{"compound": "Ag5Fe4Ga3Se12", "space_group": "C2", "method": "r2SCAN", "largest atomic moment [μB]": 3.50, "magnetisation [T]": 0.00, "lead of parallel spins over the best other order [meV per magnetic atom]": -178}
{"compound": "Ni5O6", "space_group": "Cm", "method": "r²SCAN+U+rVV10", "largest atomic moment [μB]": 1.66, "magnetisation [T]": 0.00, "lead of parallel spins over the best other order [meV per magnetic atom]": -99}